Simulation summary

crystal & theory & formation energy with respect to the atom in crystalline silicon [eV] \\
\hline
O–Si(IV)–O pathway for silicon migration at the interface of SiO$_2$ with (110)-oriented silicon (model B, around site 9, 130° and 122° Si–O–Si angles) & HSE06 (VASP, on relaxed structures, arrangements: 3) & 3.94 \\